DFT results

Calculations on AgKSc2Te4 (#10) with PET-MAD-S 1.6 (machine-learned potential) yield a shear modulus (Hill average) of 13.22 GPa and a Young's modulus (Hill average) of 35.38 GPa.